Calculated properties

a-InGaZnO₄ cooled at a rate of 270 × 10¹² K/s, O atom (neighbours Ga at 1.82 Å (which has 4 O), Zn at 1.88 Å (4 O), Zn at 2.14 Å (4 O), In at 2.26 Å (5 O); 2.81 Å from the defect) at an O vacancy holding two H (charge 0; as two H on metals; the missing O was bonded to 2 In and 1 Ga; nearest metals Ga at 1.8 Å, In at 2.3 Å, Zn at 2.8 Å, In at 2.9 Å and Zn at 3.5 Å) by r2SCAN ΔSCF (remark: not checked against measurements; a learned potential made the glass; includes a lasting rearrangement of the glass) -> core-level O 1s binding-energy shift (relative to its element's mean in the defect-free film) 0.42 eV
α-cristobalite SiO2(101) with 4.9 single silanols per nm², O atom (in Cl3H2HfO3Si; bonded to H and Hf; accepting an H bond from O; one of 2 alike) of the adsorbed product of the step Hf-O-H* + SiCl4 → Hf-O-SiCl3* + HCl (earlier: HfCl4 binds at O-H and loses Cl as HCl, then H2O replaces the grafted group's Cl with OH, releasing HCl (three times)), coverage 0.61 per nm² by HSE06 ΔSCF on r2SCAN+rVV10 geometries (remark: not checked against measurements; the product may have lower forms) -> core-level O 1s binding-energy shift (relative to O bonded to 2 H in gaseous H2O) -2.02 eV
tetragonal germanium dioxide, Sb_Ge, charge +1, atom: O with 2 Ge at 1.89 Å and 1 Sb at 1.96 Å, 2.0 Å from the defect by PBEsol ΔSCF on r2SCAN geometries (remark: such values missed their lab check) -> core-level O 1s binding-energy shift (relative to the perfect crystal) 0.71 eV
monoclinic HfO2 in P21/c, Mg on Hf's site next to interstitial H, charge -1, atom: O with 1 H at 0.99 Å, 2 Hf at 2.13 to 2.23 Å and 1 Mg at 2.25 Å, 1.0 Å from the defect by PBEsol ΔSCF on r2SCAN geometries (remark: such values missed their lab check) -> core-level O 1s binding-energy shift (relative to the same site in the perfect crystal) 1.16 eV, core-level O 1s binding-energy shift (relative to the mean over O's sites in the perfect crystal) 0.93 eV
amorphous In-Ga-Zn oxide (In:Ga:Zn = 3:1:2), O atom (neighbours Zn at 1.90 Å (which has 4 O), Zn at 1.92 Å (4 O), Zn at 1.93 Å (4 O), In at 2.25 Å (5 O); 2.66 Å from the defect) at interstitial H (charge -1; as H on metal; nearest metals In at 1.8 Å, Ga at 2.2 Å, Zn at 2.3 Å, In at 3.1 Å and In at 3.3 Å) by r2SCAN ΔSCF (remark: not checked against measurements; a learned potential made the glass; usually not the lowest form at this charge; without the cell's charged background, about 0.2 eV higher per unit of positive charge) -> core-level O 1s binding-energy shift (relative to its element's mean in the defect-free film) -0.25 eV
amorphous InGaZnO₄ capped with amorphous SiO₂ (model no. 2), O atom (bonded to 2 Ga at 1.92 to 2.06 Å, 1 Zn at 1.98 Å and 1 In at 2.22 Å; 5.9 Å into the amorphous InGaZnO4 from the interface) in a stack by r2SCAN ΔSCF on HSE06 geometries (remark: atoms' shifts narrowly missed their lab check; one small model of the interface) -> core-level O 1s binding-energy shift (relative to the mean line inside the amorphous InGaZnO4) 0.31 eV
a-In–Ga–Zn–O with cation ratio In:Ga:Zn = 1:3:6, O atom (neighbours Ga at 1.85 Å (which has 4 O), Zn at 2.01 Å (4 O), Zn at 2.04 Å (3 O), Zn at 2.29 Å (4 O); 3.11 Å from the defect) at an O vacancy (charge 0; the missing O was bonded to 1 In and 2 Zn; nearest metals Zn at 1.6 Å, Zn at 1.7 Å, In at 1.9 Å, Zn at 3.0 Å and Zn at 3.0 Å) by HSE06 ΔSCF on r2SCAN geometries (remark: not checked against measurements; a learned potential made the glass) -> core-level O 1s binding-energy shift (relative to its element's mean in the defect-free film) -0.22 eV
4H-SiC(11̄00)/SiO₂ interface structure, O atom (bonded to 2 Si at 1.63 to 1.65 Å with an angle of 124°; 0.3 Å into the amorphous SiO2 from the interface) in a stack by HSE06 ΔSCF (remark: atoms' shifts narrowly missed their lab check; one small model of the interface) -> core-level O 1s binding-energy shift (relative to the mean line inside the amorphous SiO2) -0.64 eV